Computed values

- Al3 Li1 [Pm3̄m], vacancy-C pair (V_{Li}–Cᵢ): RPBE (remark: not checked against measurements; may not be converged with the cell's size; probably only metastable against splitting into two defects) formation energy relative to the most stable C site in the extreme Al-rich limit, where a native defect has zero formation energy 0.61 eV, formation energy relative to the most stable C site in the extreme Li-rich limit, where a native defect has zero formation energy 0.94 eV, ΔEf relative to the most stable C site (midpoint chemical potentials) 0.78 eV